Calculated properties

compound, space group, case, method, remark, Seebeck coefficient at 900 K (doping 1e+18 per cm³) [μV/K], Seebeck coefficient at 900 K (doping 1e+19 per cm³) [μV/K], Seebeck coefficient at 900 K (doping 1e+20 per cm³) [μV/K], Seebeck coefficient at 900 K (doping 1e+21 per cm³) [μV/K]
chalcopyrite CdGeAs₂, I4̄2d, p-type transport, r2SCAN + spin-orbit coupling, "The undoped crystal's own electrons and holes change the coefficient by 10 μV/K or more up to 10¹⁹ per cm³ at 600 K and up to 10¹⁹ at 900 K, and the second set's often at heavier doping and lower temperature too. Those values, of which some even have their sign reversed, hang on the gap, and on giving electrons and holes the same relaxation time. r2SCAN usually makes a gap too narrow. HSE06 gives these bands a gap of 0.52 eV", -60, 194, 226, 106